extra hydrogen atom in an interstitial position near the boundary between SiO₂ (amorphous) and MoS₂ (monolayer), monolayer MoS₂, 0.4 Å from interface 2, O CN = 1 at q = +1, S CN = 1 at q = -1 / HSE06+D3(BJ) (remark: one site in one model; this method missed its lab check) / Fermi contact coupling of 95Mo at the atom carrying the most spin, charge state 0 41.7 MHz